DFT results

crystal & method & remark & Y-Si distance (new bond in the first product) [Å] & Y-Si Mayer bond order (new bond in the first product) & Hirshfeld charge on the Y in the first product [e] \\
\hline
gas-phase silylation reaction YCl$_{3}$ + Si$_{2}$Cl$_{6}$ → Y(SiCl$_{3}$)Cl$_{2}$ + SiCl$_{4}$ & ωB97X-D3(BJ) & a species has a lower isomer; an atom bridges the metal and another atom in the product & 2.80 & 0.58 & 0.68 \\